In$_{2}$CrS$_{4}$ (Imma, #74) (element: Cr) was studied in r2SCAN+U+V (U and V by linear response), where its maximum atomic moment m$_{max}$ within r²SCAN+U+V equals 3.54 Bohr magnetons.

Within r2SCAN+U+V (U and V by linear response), CaCu$_{3}$Sn$_{4}$O$_{12}$ (Im$\bar{3}$, #204) (element: Cu) is found to have a maximum atomic moment m$_{max}$ within r²SCAN+U+V of 0.75 Bohr magnetons.